Computed values

crystal & space group & case & method & remark & result \\
\hline
excess chlorine atom in a-Ti35Si22N43 & - & in one cell, at the highest saddle of the easiest endless path, with nearby atoms Ti 2.28, Si 2.48, Ti 2.53, N 2.55, N 2.60, Ti 2.63, Ti 2.68 Å away & r²SCAN & a learned potential made the glass; no mode is imaginary here, as the unstable one also moves the host & lowest of the three Cl vibrational frequencies with host atoms fixed 219 1/cm; rigid-host ν_vib(Cl) for the middle of the three modes 242 1/cm; vibration frequency of the stiffest of the three chlorine modes in a static host 353 1/cm \\
Au2InGa2 intermetallic & P63/mmc & r2SCAN structure & r2SCAN with spin–orbit coupling + Boltzmann transport with a constant relaxation time & the same calculation in r2SCAN missed its lab check on Hall coefficients for a constant mean free path & 295 K ordinary Hall coeff. (low field, B along a, − for electrons, + for holes) -0.105 ×10⁻¹⁰ m³/C; ordinary part of the weak-field Hall coefficient at 295 K for H//c (RH < 0 if electron-like) 1.93 ×10⁻¹⁰ m³/C; orientationally averaged weak-field ordinary Hall coefficient at 295 K 0.574 ×10⁻¹⁰ m³/C \\
CH3CH2OH_ads on molybdenum (110) & - & - & rev-vdW-DF2 & - & d(O_ads–Mo_surf), shortest 2.36 angstrom; d(C–H) in the adsorbate 1.10 angstrom; C–C bond length in the adsorbate 1.51 angstrom; d(C–O) in the adsorbate 1.48 angstrom; d(O–H) in the adsorbate 0.99 angstrom \\
TiO2 in the rutile structure & - & (111) film clamped to the lattice of WO2, space group C2/c, the ideal rutile cell's axes a ≤ b & PBEsol & the same calculation in PBEsol on the r2SCAN+rVV10 structure missed its lab check & ion-clamped dielectric constant in the a direction 6.25; ε∞ along b 6.25; electronic (ion-clamped) permittivity along c 8.09 \\
amorphous SiO2 with 4.1 OH per nm² & - & reaction [C2H2N3]* + MoO2Cl2 → Cl* + [C2H2N3]MoO2Cl at a full inhibitor layer of 1,2,4-triazole (bound by triazole + OH* → C2H2N3* + H2O; 3.4 per nm²), 1.45 nm² cell & HSE06-D3(BJ)//r2SCAN+rVV10 & not checked against measurements; one patch of a glass that a learned potential made; the slab has a lower form & reaction energy from the separated reactants to the adsorbed products -0.38 eV; E(separated products) − E(separated reactants) 0.39 eV \\
F dopant at the O site of amorphous Ga-Zn-O with cation ratio Ga:Zn = 1:5 & - & at an O site originally bonded to Zn at 1.90 Å, Zn at 1.95 Å, Zn at 1.99 Å, Zn at 2.06 Å, Fermi level at the conduction band minimum, against ½F2 and ½O2 & HSE06 (relaxed in HSE06) & a learned potential made the glass; not checked against measurements; one site in one model; includes a lasting rearrangement of the glass & formation energy in charge state -1 0.35 eV \\
amorphous InGaZnO_x (In/Ga/Zn molar ratio 3/1/1) & - & O atom (bonded to 2 In and 1 Zn; to 3 In and 1 Zn without the defect; 3.61 Å from the defect) at interstitial H (charge +1; as a hydroxyl; nearest metals In at 2.6 Å, In at 2.7 Å, Zn at 2.9 Å, In at 2.9 Å and In at 3.1 Å) & HSE06 on r2SCAN geometries & such values missed their lab check; a learned potential made the glass & ¹⁷O quadrupolar coupling constant C_Q 2.92 MHz \\
silicon (space group Fd-3m) substitutionally doped with antimony to 9.2×10²⁰ atoms/cm³ (1.85 atomic percent) & - & periodic array of neutral dopants, at the undoped r2SCAN lattice, no spin-orbit coupling & r²SCAN & not checked against measurements & Fermi level relative to the conduction band minimum of the undoped host at the same electron concentration with a jellium background 0.260 eV \\